Computed values

Ta5Rh (P4/mmm, No. 123), +1% biaxial strain in the (001) plane / DFT (r2SCAN) / strain normal to the (001) plane: -1.080 %
InGaAl2N4 (P-42m, No. 111), +1% biaxial strain in the (001) plane / DFT (r2SCAN) / strain normal to the (001) plane: -1.151 %
Cd3HgTl4Cl4 (I-42m), +2.4% biaxial strain in the (001) plane / DFT (r2SCAN) / strain normal to the (001) plane: -1.973 %
Cu2MnSiSe4 (I-42m, No. 121), -0.8% biaxial strain in the (001) plane / hybrid DFT (HSE06) / strain normal to the (001) plane: 1.004 %
MoSi2-type Au2Al, -0.5% biaxial strain in the (001) plane / DFT (r2SCAN) / strain normal to the (001) plane: 0.599 %
Li2NaTaS4 (P-42m, No. 111), +1.5% biaxial strain in the (001) plane / DFT (r2SCAN) / strain normal to the (001) plane: -0.163 %
tetragonal zircon BiVO4 (I4_1/amd, No. 141), +2.25% biaxial strain in the (001) plane / hybrid DFT (HSE06) / strain normal to the (001) plane: -1.276 %
red ZnP2, +3% biaxial strain in the (001) plane / DFT (r2SCAN) / strain normal to the (001) plane: -2.128 %
ScZrTaO6 (P4_2nm, No. 102), -1.2% biaxial strain in the (001) plane / hybrid DFT (HSE06) / strain normal to the (001) plane: 0.780 %
Al2GeSe (I-42d), +3% biaxial strain in the (001) plane / DFT (r2SCAN) / strain normal to the (001) plane: -2.834 %
CaAl2Te4 (P4/nbm, No. 125), +1% biaxial strain in the (001) plane / DFT (r2SCAN) / strain normal to the (001) plane: -0.363 %
Ag2Au (I4/mmm), +3% biaxial strain in the (001) plane / DFT (r2SCAN) / strain normal to the (001) plane: -4.794 %
Ag2GaBO4 (I-4, No. 82), +1.5% biaxial strain in the (001) plane / hybrid DFT (HSE06) / strain normal to the (001) plane: -2.379 %
BeMgCd2Te4 (P-42m), -0.8% biaxial strain in the (001) plane / DFT (r2SCAN) / strain normal to the (001) plane: 0.990 %
GaAl2P3 (I-4m2, No. 119), +1% biaxial strain in the (001) plane / DFT (r2SCAN) / strain normal to the (001) plane: -0.943 %
K2TeBr4I2 (I4/m, No. 87), +3% biaxial strain in the (001) plane / DFT (r2SCAN) / strain normal to the (001) plane: -2.526 %
LaNi2P2 (I4/mmm), +2% biaxial strain in the (001) plane / DFT (r2SCAN) / strain normal to the (001) plane: -2.394 %
Nb5Fe (P4/mmm, No. 123), -0.8% biaxial strain in the (001) plane / DFT (r2SCAN) / strain normal to the (001) plane: 0.838 %
NiCu4 (I4/m, No. 87), +1.2% biaxial strain in the (001) plane / DFT (r2SCAN) / strain normal to the (001) plane: -1.730 %
BiInO3 (Pna21), +2.4% biaxial strain in the (001) plane / DFT (r2SCAN) / strain normal to the (001) plane: -2.909 %
LuCoIrGe2 (I-4m2, No. 119), +0.75% biaxial strain in the (001) plane / DFT (r2SCAN) / strain normal to the (001) plane: -0.592 %
HfIr2Ga (I4/mmm, No. 139), -0.8% biaxial strain in the (001) plane / DFT (r2SCAN) / strain normal to the (001) plane: 0.824 %
HgZn4S5 (I-4), -0.8% biaxial strain in the (001) plane / DFT (r2SCAN) / strain normal to the (001) plane: 0.990 %
chalcopyrite CuTlTe2, -1.5% biaxial strain in the (001) plane / DFT (r2SCAN) / strain normal to the (001) plane: 1.821 %
Al3AsSb2 (I-4m2, No. 119), -3.6% biaxial strain in the (001) plane / DFT (r2SCAN) / strain normal to the (001) plane: 3.350 %
RbIn4I5 (I4/m, No. 87), +1.5% biaxial strain in the (001) plane / hybrid DFT (HSE06) / strain normal to the (001) plane: -0.354 %
Sc2GaAlN4 (I-4), +2.4% biaxial strain in the (001) plane / DFT (r2SCAN) / strain normal to the (001) plane: -4.083 %
Ag2CdGeS4 (I-4, No. 82), +0.75% biaxial strain in the (001) plane / hybrid DFT (HSE06) / strain normal to the (001) plane: -1.065 %
Na2CsNbO4 (I-42m, No. 121), -3% biaxial strain in the (001) plane / DFT (r2SCAN) / strain normal to the (001) plane: 3.594 %
ZnIn2Se4 (P-42m, No. 111), +1% biaxial strain in the (001) plane / hybrid DFT (HSE06) / strain normal to the (001) plane: -1.120 %
BaMgBiF (P4/nmm, No. 129), -2% biaxial strain in the (001) plane / DFT (r2SCAN) / strain normal to the (001) plane: 2.372 %
TiGeO4 (I-4m2), +2% biaxial strain in the (001) plane / DFT (r2SCAN) / strain normal to the (001) plane: -2.157 %